Calculated properties

formula & symmetry & system & functional & remark & result \\
\hline
NiCoSn8 & C222 & on the lattice of NiAuSn8 & DFT-r2SCAN & - & average DOS within approximately ±0.2 eV of the Fermi level 0.475 states/eV per atom \\
cesium potassium sulfide (CsK3S2) & No. 115 & - & SCAN & - & computed band gap E_g 2.28 eV \\
iron cobalt nitride (Fe3CoN4) & No. 215 & +1.5% (001) biaxial strain, out-of-plane dimension fixed & AM05 & - & average DOS within approximately ±0.2 eV of the Fermi level 0.585 states/eV per atom \\
Pb2In2S3Po2 & No. 164 & - & r2SCAN+rVV10 & - & mass per unit volume 7.541 g cm⁻³; mean distance to the closest neighbouring atom 2.935 Å; a-axis lattice constant 4.192 Å; lattice parameter c 16.76 Å; mean distance between the indium site and the 6 closest atoms 2.923 Å \\
lanthanum chromium carbide (LaCrC2) & No. 38 & - & BLYP & doubtful: it includes the strain energy of another functional's geometry & formation energy -0.21 eV per atom \\
YNbNi2Sn2 & R3m & - & DFT-PBEsol & - & directionally averaged hole effective mass (harmonic mean) 0.819 m_0 \\
TiRhCoTl & I-4m2 & on the lattice of TiRhCoCd & DFT-PBEsol & - & polycrystalline Poisson's ratio ν (Hill average) 0.407; polycrystalline longitudinal elastic wave velocity v_l 4.876 km/s; v_t (polycrystal) 1.930 km/s; elastic-constant Debye temperature T_D 269.1 K \\
intermetallic URuSn5 & No. 123 & - & GAM & doubtful & formation energy -0.22 eV per atom \\
CaCd5As4 & P-3m1 & - & DFT-r2SCAN & - & mass per unit volume 6.285 g cm⁻³; mean distance to the closest neighbouring atom 2.779 Å; a-axis lattice constant 4.385 Å; lattice parameter c 14.31 Å; Cd-site bond distance averaged over the first neighbor shell 2.819 Å \\
calcium tungsten fluoride (CaWF6) & No. 225 & - & WC & - & average DOS within approximately ±0.2 eV of the Fermi level 1.846 states/eV per atom \\
intermetallic Ti4Cu3 & No. 139 & using the Ti4Ag3 cell parameters & GAM & - & average DOS within approximately ±0.2 eV of the Fermi level 0.803 states/eV per atom \\
lutetium aluminum niobium oxide (Lu2AlNbO7) & No. 8 & - & DFT-r2SCAN & doubtful & effective mass of electrons 2.74 m_0 \\